HSE run on model 3 of the SiO2/Si(001) interface, Si dangling bond (backed by three Si, a centre of the Pb family) with P in place of the Si near the interface, 0.9 Å into the Si from interface 1 (remark: one site in one model; not checked against measurements) finished: passivation reaction energy (negative if exothermic) exchanging atoms with black P and Si (Fermi level at mid-gap of Si) = -1.66 eV
HISS run on a Si dangling bond (backed by two N and one O) with P in place of the Si near the interface of Si4O5N2 on Si(001), 4.1 Å into the amorphous Si4O5N2 from interface 1 (remark: one site in one model; includes a wider rearrangement of the stack; not checked against measurements) finished: passivation reaction energy (negative if exothermic) exchanging atoms with black P and Si (Fermi level at mid-gap of Si) = 0.57 eV